Calculated properties

Task: estimate the RPBE result for diffusion of boron atoms through the body-centred cubic molybdenum lattice (remark: the same calculation in r2SCAN missed its lab check).
Answer: relative energy of substitutional B, referenced to the most stable B state there 0.39 eV and energy of interstitial B above the most favourable B configuration there 0.00 eV

Task: estimate the r²SCAN result for B diffusion along the Σ3 (111)[1-10] symmetric tilt grain boundary in bcc W (remark: this method missed its lab check).
Answer: relative energy of substitutional B, referenced to the most stable B state there 1.48 eV and energy of interstitial B above the most favourable B configuration there 0.00 eV